Crystal; Symmetry; Case; Functional; Remark; Result
BeMg2Te2Se; Cm; -; PET-OMAD-S (machine-learned potential); -; ΔEf -0.69 eV/atom
intermetallic V3Mo2Ru(110) slab; P4/mmm; 6.4 Å film; PBEsol; -; surface energy γ 3.09 J m⁻²
rutile-type IrO2; -; Zr substituting for Ir, 1 in 8; OFR2; doubtful: it includes the strain energy of another functional's geometry; ΔE_sub -6.77 eV
P4N6O(010) slab; Pnnm; 10.3 Å film; r²SCAN; -; ionisation energy 6.82 eV
V2Se3 (vanadium selenide); P-1; -; PBEsol; not the ground state; magnetic moment per atom 0.18 μB per atom
intermetallic Ta2NbRu2Cu; -; thin (110)-oriented layer, about 8 Å thick, with Co for the outermost Ru; PBEsol; -; "mean NN distance 2.503 Å; thickness d from the bottommost to the topmost atom 6.680 Å; nearest-neighbour distance from a substitution site to the rest of the slab 2.360 Å"
HfRhGe (hafnium rhodium germanide); P-62m; (10-10) facet, 22.7 Å film; r2SCAN+SOC; -; work function φ 3.98 eV
Ca2LaAg2Ge2 (calcium lanthanum silver germanide); R-3m; (11-20) facet, 9.1 Å film; PBEsol; -; DOS near EF (about ±0.2 eV) 0.476 states/eV per atom